Computed values

hydroxylated α-Al$_{2}$O$_{3}$(0001) surface with 15.3 bridging OH groups per nm², C atom (bonded to 3 H and C; one of 5 alike) of intact adsorbed Nb(OEt)5, areal coverage of 0.73 per square nanometer / r2SCAN ΔSCF on r2SCAN+rVV10 geometries (remark: not checked against measurements) / core-level C 1s binding-energy shift (relative to C bonded to 3 H and C in gaseous Nb(OEt)5): -1.00 eV / initial-state part of the C 1s shift (relative to C bonded to 3 H and C in gaseous Nb(OEt)5): -0.22 eV / final-state (screening) part of the C 1s shift (relative to C bonded to 3 H and C in gaseous Nb(OEt)5): -0.78 eV
fluorinated bixbyite In$_{2}$O$_{3}$(111) with a bridging fluorine density of 3.4 × 10¹⁴ cm⁻², C atom (in C5HF6O2; bonded to 3 F and C; one of 2 alike) of reacted hexafluoroacetylacetone (enol) (split into C5HF6O2 (on In) and H (on O)), areal coverage of 0.56 per square nanometer / r2SCAN ΔSCF on r2SCAN+rVV10 geometries (remark: not checked against measurements; other products may be lower) / core-level C 1s binding-energy shift (relative to C bonded to 3 F and C in gaseous Hhfac, a mean over 2 such atoms): -1.06 eV / initial-state part of the C 1s shift (relative to C bonded to 3 F and C in gaseous Hhfac, a mean over 2 such atoms): -0.01 eV / final-state (screening) part of the C 1s shift (relative to C bonded to 3 F and C in gaseous Hhfac, a mean over 2 such atoms): -1.05 eV
bare, unpassivated (110) GaAs, C atom (in C6H14N; bonded to 3 H and C; one of 4 alike) of the adsorbed product of the step SiH3(NiPr2) → SiH3* + NiPr2*, areal coverage of 0.74 per square nanometer / PBEsol ΔSCF on r2SCAN+rVV10 geometries (remark: not checked against measurements; the product may have lower forms) / core-level C 1s binding-energy shift (relative to C bonded to 3 H and C in gaseous SiH3(NiPr2)): -1.33 eV
bare, unpassivated (001) surface of the C54 polymorph of TiSi$_{2}$, C atom (in C6MoO5; bonded to Mo, and to 2 Si and 2 Ti of the surface) of reacted Mo(CO)6 (split into C6MoO5 (on Si and Ti) and O (on Si and Ti)), areal coverage of 0.64 per square nanometer / r2SCAN ΔSCF on r2SCAN+rVV10 geometries (remark: not checked against measurements; the thin slab distorts; the surface is metastable, as it has a lower form; other products may be lower) / core-level C 1s binding-energy shift (relative to C bonded to O and Mo in gaseous hexacarbonylmolybdenum, after adding the adsorbate-free surface's work function): -6.88 eV / initial-state part of the C 1s shift (relative to C bonded to O and Mo in gaseous hexacarbonylmolybdenum, after adding the adsorbate-free surface's work function): -3.55 eV / final-state (screening) part of the C 1s shift (relative to C bonded to O and Mo in gaseous hexacarbonylmolybdenum, after adding the adsorbate-free surface's work function): -3.33 eV
amorphous SiO$_{2}$ surface at a coverage of 4.1 F atoms per nm², C atom (bonded to 2 H, C and P) of intact adsorbed BuPO3H2, areal coverage of 0.69 per square nanometer / r2SCAN ΔSCF on r2SCAN+rVV10 geometries (remark: not checked against measurements; one small patch, and a learned potential made the glass; the surface is metastable, as it has a lower form) / core-level C 1s binding-energy shift (relative to C bonded to 2 H, C and P in gaseous BuPO3H2): 0.92 eV / initial-state part of the C 1s shift (relative to C bonded to 2 H, C and P in gaseous BuPO3H2): 1.64 eV / final-state (screening) part of the C 1s shift (relative to C bonded to 2 H, C and P in gaseous BuPO3H2): -0.72 eV
adsorbate-free Ir(111), C atom (bonded to 3 H and O; one of 4 alike) of intact adsorbed Ti(OMe)4, areal coverage of 0.98 per square nanometer / PBEsol ΔSCF on r2SCAN+rVV10 geometries (remark: not checked against measurements) / core-level C 1s binding-energy shift (relative to C bonded to 3 H and O in gaseous Ti(OMe)4, after adding the adsorbate-free surface's work function): -0.38 eV
fluorinated m-HfO$_{2}$(-111) at a coverage of 18.3 F atoms nm⁻², C atom (bonded to 3 H and C; C-C 1.52 Å) of intact adsorbed AlEt3, areal coverage of 0.76 per square nanometer / HSE06 ΔSCF on r2SCAN+rVV10 geometries (remark: not checked against measurements; the surface is metastable, as it has a lower form; partly dissociated, with a bond stretched by over 18%; a bond of the surface opens) / core-level C 1s binding-energy shift (relative to C bonded to 3 H and C in gaseous AlEt3): 0.37 eV
clean β-Si$_{3}$N$_{4}$(0001) surface, C atom (bonded to 3 H and Si; C-Si 1.85 Å; one of 5 alike) of intact adsorbed SiMe3(NHSiMe3), areal coverage of 0.67 per square nanometer / r2SCAN ΔSCF on r2SCAN+rVV10 geometries (remark: not checked against measurements; the surface is metastable, as it has a lower form; at best metastable, as a reacted form is lower) / core-level C 1s binding-energy shift (relative to C bonded to 3 H and Si in gaseous SiMe3(NHSiMe3)): 0.67 eV / initial-state part of the C 1s shift (relative to C bonded to 3 H and Si in gaseous SiMe3(NHSiMe3)): 1.65 eV / final-state (screening) part of the C 1s shift (relative to C bonded to 3 H and Si in gaseous SiMe3(NHSiMe3)): -0.98 eV
adsorbate-free W(110), C atom (bonded to 2 H and 2 C; one of 2 alike) of intact adsorbed trimethyl(pyrrolidino)silane, areal coverage of 0.88 per square nanometer / r2SCAN ΔSCF on r2SCAN+rVV10 geometries (remark: not checked against measurements) / core-level C 1s binding-energy shift (relative to C bonded to 2 H and 2 C in gaseous SiMe3(NC4H8), after adding the adsorbate-free surface's work function): 0.01 eV / initial-state part of the C 1s shift (relative to C bonded to 2 H and 2 C in gaseous SiMe3(NC4H8), after adding the adsorbate-free surface's work function): 1.81 eV / final-state (screening) part of the C 1s shift (relative to C bonded to 2 H and 2 C in gaseous SiMe3(NC4H8), after adding the adsorbate-free surface's work function): -1.80 eV
pristine (101) facet of anatase TiO$_{2}$, C atom (bonded to H, N and C; one of 2 alike) of intact adsorbed pyrrole, areal coverage of 0.86 per square nanometer / r2SCAN ΔSCF on r2SCAN+rVV10 geometries (remark: not checked against measurements) / core-level C 1s binding-energy shift (relative to C bonded to H, N and C in gaseous pyrrole): -0.38 eV / initial-state part of the C 1s shift (relative to C bonded to H, N and C in gaseous pyrrole): 0.90 eV / final-state (screening) part of the C 1s shift (relative to C bonded to H, N and C in gaseous pyrrole): -1.28 eV
SiO$_{2}$ (nitrided) on SiC (4H polytype, polar planes), C atom (bonded to 2 H at 1.09 Å and 2 Si at 1.93 to 1.97 Å; bonded to the added H; 1.3 Å into the amorphous SiO2 from the interface at the Si face (0001) of 4H-SiC) at interstitial H (charge 0; spin moment 1 μB; 1.5 Å into the amorphous SiO2 from the interface at the Si face (0001) of 4H-SiC) in a stack / PBEsol ΔSCF on HSE06 geometries (remark: atoms' shifts narrowly missed their lab check; one small model of the interface; the mean of any spin-split line; includes a wider rearrangement of the stack; atoms move off their sites; includes this model's interface dipole) / core-level C 1s binding-energy shift (relative to the mean line inside the 4H-SiC without the defect): 0.37 eV
Si2N2O (space group Cmc21), C on N's site next to C on N's site, charge +2, atom: C with 1 C at 1.42 Å and 3 Si at 1.88 to 1.94 Å, part of the defect / PBEsol ΔSCF on r2SCAN geometries (remark: such values missed their lab check; less sure, as charge may have moved towards the hole) / core-level C 1s binding-energy shift (relative to C on N's site at charge -1): 5.08 eV
CoSi$_{2}$(111) (bare, Si-Co-Si termination), C atom (in C4CoO4; bonded to O and Co, and to Co and Si of the surface) of reacted Co2(CO)8 (split into 2 × C4CoO4 (on Co and Si)), areal coverage of 0.91 per square nanometer / r2SCAN ΔSCF on r2SCAN+rVV10 geometries (remark: not checked against measurements; other products may be lower) / core-level C 1s binding-energy shift (relative to C bonded to O and Co in gaseous Co2(CO)8, a mean over 6 such atoms, after adding the adsorbate-free surface's work function): -3.03 eV / initial-state part of the C 1s shift (relative to C bonded to O and Co in gaseous Co2(CO)8, a mean over 6 such atoms, after adding the adsorbate-free surface's work function): 0.42 eV / final-state (screening) part of the C 1s shift (relative to C bonded to O and Co in gaseous Co2(CO)8, a mean over 6 such atoms, after adding the adsorbate-free surface's work function): -3.45 eV
bare Pt(111), C atom (in C2H5Ga; bonded to 3 H and C) of reacted GaEt3 (split into C2H5Ga (on Pt) and 2 × C2H5 (on Pt)), coverage 0.94 per nm² / r2SCAN ΔSCF on r2SCAN+rVV10 geometries (remark: not checked against measurements; other products may be lower; a charge-transfer final state, so the main line may lie higher) / core-level C 1s binding-energy shift (relative to C bonded to 3 H and C in gaseous GaEt3, after adding the adsorbate-free surface's work function): -0.05 eV / final-state (screening) part of the C 1s shift (relative to C bonded to 3 H and C in gaseous GaEt3, after adding the adsorbate-free surface's work function): -1.64 eV
adsorbate-free Cu(111), C atom (bonded to H and 2 C; one of 3 alike) of intact adsorbed benzaldehyde, areal coverage of 1.14 per square nanometer / RPBE ΔSCF on r2SCAN+rVV10 geometries (remark: not checked against measurements) / core-level C 1s binding-energy shift (relative to C bonded to H and 2 C in gaseous benzaldehyde, a mean over 3 such atoms, after adding the adsorbate-free surface's work function): -1.72 eV
hydroxylated (-111) face of monoclinic-phase ZrO$_{2}$ bearing 4.5 bridging OH groups per square nanometer, C atom (in C6H6N; bonded to H and 2 C; one of 4 alike) of the adsorbed product of the step OH* + aniline → NHPh* + H2O, areal coverage of 0.75 per square nanometer / r2SCAN ΔSCF on r2SCAN+rVV10 geometries (remark: not checked against measurements; the product may have lower forms) / core-level C 1s binding-energy shift (relative to C bonded to H and 2 C in gaseous aniline, C-C 1.39 to 1.40 Å): -1.08 eV / initial-state part of the C 1s shift (relative to C bonded to H and 2 C in gaseous aniline, C-C 1.39 to 1.40 Å): 0.23 eV / final-state (screening) part of the C 1s shift (relative to C bonded to H and 2 C in gaseous aniline, C-C 1.39 to 1.40 Å): -1.31 eV
bare, unpassivated (110) RuAl, C atom (bonded to H and 2 C, and to 2 Ru of the surface) of intact adsorbed CoCp2, areal coverage of 1.00 per square nanometer / RPBE ΔSCF on r2SCAN+rVV10 geometries (remark: not checked against measurements; partly dissociated, with a bond stretched by over 18%; may be in another magnetic state; at best metastable, as a reacted form is lower) / core-level C 1s binding-energy shift (relative to C bonded to 4 H in gaseous CH4, after adding the adsorbate-free surface's work function): -1.48 eV
bare, unpassivated (111) Cu$_{2}$O, C atom (bonded to 3 H and C) of intact adsorbed acetic acid, areal coverage of 0.81 per square nanometer / HSE06 ΔSCF on r2SCAN+rVV10 geometries (remark: not checked against measurements; another termination may be more stable; the surface is metastable, as it has a lower form; includes a rearrangement of the slab; less sure, as electrons probably drifted into a level that the hole pulls down) / core-level C 1s binding-energy shift (relative to C bonded to 3 H and C in gaseous AcOH): -0.33 eV
bare, unpassivated (10-10) GaN, C atom (in C4H10AlO; bonded to 3 H and Al) of reacted AlMe2(OiPr) (split into C4H10AlO (on Ga and N) and CH3 (on Ga)), areal coverage of 1.01 per square nanometer / PBEsol ΔSCF on r2SCAN+rVV10 geometries (remark: not checked against measurements; other products may be lower) / core-level C 1s binding-energy shift (relative to C bonded to 3 H and Al in gaseous AlMe2(OiPr)): -0.80 eV
clean Ge(100)-p(2×2) with buckled dimers, C atom (bonded to H and 2 C, and to Ge of the surface) of intact adsorbed Pt(MeCp)Me3, areal coverage of 0.78 per square nanometer / r2SCAN ΔSCF on r2SCAN+rVV10 geometries (remark: not checked against measurements; partly dissociated, with a bond stretched by over 18%; at best metastable, as a reacted form is lower) / core-level C 1s binding-energy shift (relative to C bonded to H, 2 C and Pt in gaseous Pt(MeCp)Me3, 1.41, 1.43 and 2.33 Å from its heavy neighbours): -1.04 eV / initial-state part of the C 1s shift (relative to C bonded to H, 2 C and Pt in gaseous Pt(MeCp)Me3, 1.41, 1.43 and 2.33 Å from its heavy neighbours): 0.64 eV / final-state (screening) part of the C 1s shift (relative to C bonded to H, 2 C and Pt in gaseous Pt(MeCp)Me3, 1.41, 1.43 and 2.33 Å from its heavy neighbours): -1.68 eV
bare, unpassivated (10-10) AlN, C atom (bonded to 2 C and F) of intact adsorbed hexafluorobutadiene, areal coverage of 1.08 per square nanometer / r2SCAN ΔSCF on r2SCAN+rVV10 geometries (remark: not checked against measurements; at best metastable, as a reacted form is lower; less sure, as electrons probably drifted into a level that the hole pulls down) / core-level C 1s binding-energy shift (relative to C bonded to 2 C and F in gaseous C4F6): -1.93 eV / final-state (screening) part of the C 1s shift (relative to C bonded to 2 C and F in gaseous C4F6): -1.59 eV
4H-SiC (space group P6$_{3}$mc), platinum interstitial, 4H polytype, charge 0, atom: C with 3 Si at 1.78 to 1.90 Å and 1 Pt at 2.00 Å, 2.0 Å from the defect / PBEsol ΔSCF on r2SCAN geometries (remark: such values missed their lab check) / core-level C 1s binding-energy shift (relative to the same site in the perfect crystal): -0.62 eV / core-level C 1s binding-energy shift (relative to the mean over C's sites in the perfect crystal): -0.65 eV
hydroxylated wz-ZnO(0001) (5.6 μ-OH nm⁻²), C atom (in C4H12InN2; bonded to 3 H and N; C-N 1.46 Å; one of 2 alike) of the adsorbed product of the step O-H* + In(NMe2)3 → O-In(NMe2)2* + HNMe2, areal coverage of 0.92 per square nanometer / r2SCAN ΔSCF on r2SCAN+rVV10 geometries (remark: not checked against measurements; the slab has an unscreened polarization field; the product may have lower forms) / core-level C 1s binding-energy shift (relative to C bonded to 3 H and N in gaseous In(NMe2)3): -2.19 eV / initial-state part of the C 1s shift (relative to C bonded to 3 H and N in gaseous In(NMe2)3): -0.91 eV / final-state (screening) part of the C 1s shift (relative to C bonded to 3 H and N in gaseous In(NMe2)3): -1.28 eV
bare silicon (111) in the adatom and rest-atom (2×2) reconstruction, C atom (in C5H7O2; bonded to H and 2 C) of reacted acetylacetone (enol) (split into C5H7O2 (on Si) and H (on Si)), areal coverage of 0.65 per square nanometer / HSE06 ΔSCF on r2SCAN+rVV10 geometries (remark: not checked against measurements; the real surface's full reconstruction is left out; other products may be lower; less sure, as electrons probably drifted into a level that the hole pulls down) / core-level C 1s binding-energy shift (relative to C bonded to H and 2 C in gaseous Hacac): -0.25 eV